DFT results

At the r2SCAN level, lead titanate (#14) shows a ΔEf of -2.42 eV atom⁻¹. Experimentally, PbTiO3 (distorted CaTiO3 type, P4mm) has a formation enthalpy of -286.5 kcal/mol (298 K).
At the r2SCAN+rVV10 level, C5H4LiNO3S (#2) shows a ΔEf of -0.57 eV atom⁻¹.
According to r2SCAN+U, AgCuF5 (#2) has a ΔEf of -1.49 eV atom⁻¹.
At the r2SCAN level, Ho3CuSiSe7 (#173) shows a ΔEf of -1.52 eV atom⁻¹.
According to r2SCAN, K2CeTe3O12 (#166) has a ΔEf of -1.69 eV atom⁻¹.
According to r2SCAN+U+rVV10, CsTlCo2Cl6 (#15) has a ΔEf of -1.29 eV atom⁻¹.
At the r2SCAN+U level, Na3Li3MnCl8 (#166) shows a ΔEf of -1.98 eV atom⁻¹.
According to r2SCAN, Ti2Co2Ga (#71) has a ΔEf of -0.33 eV atom⁻¹.
According to r2SCAN, Pd6Ag5Ga (#71) has a ΔEf of -0.21 eV atom⁻¹.
At the r2SCAN level, SrAlSi (P63/mmc) shows a ΔEf of -0.46 eV atom⁻¹.
At the r2SCAN level, Hf2ZrC3 (#62) shows a ΔEf of -1.05 eV atom⁻¹.
According to r2SCAN+rVV10, MgInBi2 (#123) has a ΔEf of -0.03 eV atom⁻¹.